DFT results

r2SCAN meta-GGA run on BaCu5As3 [Cmcm] finished: density = 7.29 g/cm^3, formation energy ΔE_cp relative to the most competing phases = 8 meV/atom, atomization energy per atom = 3.71 eV atom⁻¹, N(E_F) = 0.36 per eV per atom
r2SCAN meta-GGA run on Cu2BeSnS4 [I-4] finished: density = 4.32 g/cm^3, formation energy ΔE_cp relative to the most competing phases = 16 meV/atom
r2SCAN meta-GGA run on MgAl2GeN4 [I-42m] finished: density = 3.89 g/cm^3, formation energy ΔE_cp relative to the most competing phases = 38 meV/atom, atomization energy per atom = 5.14 eV atom⁻¹
r2SCAN meta-GGA run on Cu, no spin finished: density = 9.23 g/cm^3, atomization energy per atom = 3.89 eV atom⁻¹, N(E_F) = 0.285 per eV per atom; vs lab value: Cu (fcc, Fm-3m): density 8.93 g/cm³, cohesive energy 338 kJ/mol, or 3.5 eV per atom
r²SCAN+U+rVV10 run on β-Co2P2O7 finished: density = 4.11 g/cm^3, formation energy ΔE_cp relative to the most competing phases = 9 meV/atom
r2SCAN meta-GGA run on Ni2CrS4 [Cm] finished: density = 4.55 g/cm^3, formation energy ΔE_cp relative to the most competing phases = 64 meV/atom, atomization energy per atom = 4.14 eV atom⁻¹, N(E_F) = 0.29 per eV per atom
r2SCAN meta-GGA run on MnCoAl2 [P4/mmm] finished: density = 5.63 g/cm^3, formation energy ΔE_cp relative to the most competing phases = 20 meV/atom, atomization energy per atom = 4.19 eV atom⁻¹, N(E_F) = 0.33 per eV per atom
HSE06 hybrid DFT run on TlDySe2 [R-3m] finished: density = 7.48 g/cm^3, formation energy ΔE_cp relative to the most competing phases = -41 meV/atom; vs lab value: density 7.44 g/cm³ (α-NaFeO2 type, X-ray)